Within r2SCAN meta-GGA, the (11-2) surface of RbCu2TaS4 [C2/m] is found to have a γ_surf of 0.2 J/m².

Within r2SCAN meta-GGA, the (011) face of thorium ruthenium boride (ThRu2B2) [Fddd, No. 70] is found to have a γ_surf of 2.2 J/m².

Within r2SCAN+rVV10, the (100) face of cadmium scandium telluride (CdSc2Te4) [Fd-3m, No. 227] (remark: may be polar) is found to have a γ_surf of 0.6 J/m².

The (10-14) face of Ge5Ir5Li3Ru3Sn3Ta8 [R3m, No. 160] was studied in r2SCAN meta-GGA (remark: may be polar), where its γ_surf equals 2.2 J/m².

Within r2SCAN meta-GGA, the (110) face of FPb26RbSe26 [I4mm, No. 107] is found to have a γ_surf of 0.2 J/m².

The (201) face of GaSbTe [Pnma, No. 62] was studied in r2SCAN meta-GGA (remark: may be polar), where its γ_surf equals 0.4 J/m².

The (210) face of barium indium niobate (Ba2InNbO6) [Fm-3m, No. 225] was studied in r2SCAN meta-GGA, where its γ_surf equals 1.3 J/m².

The (30-1) face of scandium hafnium nitride (ScHf7N10) [Pm, No. 6] was studied in r2SCAN meta-GGA, where its γ_surf equals 1.4 J/m².

The (311) surface of ScTiFe4 [F-43m] was studied in r2SCAN meta-GGA, where its γ_surf equals 2.3 J/m².

The (110) face of ordered GaAs0.25P0.75 [P-43m, No. 215] was studied in r2SCAN meta-GGA, where its γ_surf equals 0.9 J/m².

The (011) surface of Cu24Al7Sb [Amm2] was studied in r2SCAN meta-GGA, where its γ_surf equals 1.4 J/m².

Within r2SCAN meta-GGA, the (001) face of cesium zinc sulfide (Cs2Zn3S4) [Ibam, No. 72] is found to have a γ_surf of 0.3 J/m².

Within r2SCAN meta-GGA, the (102) face of hafnium zirconium silver hydride (HfZrAgH3) [P4/nmm, No. 129] is found to have a γ_surf of 1.5 J/m².

The (311) surface of HfZr2O6 [P21/c] was studied in r2SCAN meta-GGA, where its γ_surf equals 1.4 J/m².

The (121) face of intermetallic ZrWMo [Imma, No. 74] was studied in r2SCAN meta-GGA, where its γ_surf equals 2.9 J/m².

Within r2SCAN meta-GGA, the (114) face of cadmium pyroniobate (Cd2Nb2O7) [I-42d, No. 122] (remark: perhaps lowered by a distortion) is found to have a γ_surf of 1.2 J/m².

The (02-21) face of O9Sr8 [R-3m, No. 166] was studied in r2SCAN meta-GGA, where its γ_surf equals 0.8 J/m².

The (001) face of IPtSb [P21/m, No. 11] was studied in r2SCAN+rVV10, where its γ_surf equals 0.2 J/m².

Within r2SCAN meta-GGA, the (101) face of indium tin tantalum sulfide (In4Sn3Ta3S20) [P1, No. 1] is found to have a γ_surf of 0.1 J/m².

Within r2SCAN+rVV10, the (001) surface of TlF3·H2O [Cm] is found to have a γ_surf of 0.5 J/m².

Within r2SCAN meta-GGA, the (101) face of Co2Nd2O8SrTh [P4/mmm, No. 123] is found to have a γ_surf of 1.1 J/m².

Within r2SCAN meta-GGA, the (114) face of intermetallic Y2ThNi2 [Immm, No. 71] (no spin) is found to have a γ_surf of 1.2 J/m².

Within r2SCAN meta-GGA, the (211) face of intermetallic Cu2NiAl [F-43m, No. 216] (no spin) is found to have a γ_surf of 2.0 J/m².

The (10-10) face of actinium titanium germanide (AcTiGe3) [P63/mmc, No. 194] was studied in r2SCAN meta-GGA, where its γ_surf equals 1.1 J/m².